The initial uptake of tetrakis(tert-butoxo)hafnium after the inhibitor acetylacetone (enol) (100 Pa; a layer with a one-molecule gap in each cell wherever it stays) on bare W(110) vs. amorphous Si3N4 (4.3 nm⁻² NH2, 4.3 nm⁻² NH) (partial pressure of the precursor: 10 Pa) was studied in transition-state theory on optB88-vdW//r²SCAN+rVV10 (no better than guessing on published processes) (remark: r2SCAN+rVV10 missed its lab check on sticking probabilities; first steps on ideal surfaces, not a film's selectivity; one patch of a glass that a learned potential made; the slab has a lower form; this approach missed its lab check on selectivity; uptake on W(110) is rough), where its log10[uptake rate on W(110) / uptake rate on Si3N4] at 250 °C equals 28.0 and its log10[uptake rate on W(110) / uptake rate on Si3N4] at 350 °C equals 23.4.